According to rev-vdW-DF2, the reaction MoO(acac)2(OH)* → MoO(acac)2* + OH* on Mo(111) (acac: acetylacetonate) (remark: close to its periodic image, so may depend on the cell's size) has a transition-state Mo–O bond length for the bond being broken of 2.91 Å, a rigid-slab imaginary frequency at the first-order saddle point, given as a positive number of 122 cm⁻¹, a net Bader charge on the adsorbate in the activated complex of -4.18 e and a ΔZPE‡ (forward) of -0.05 eV.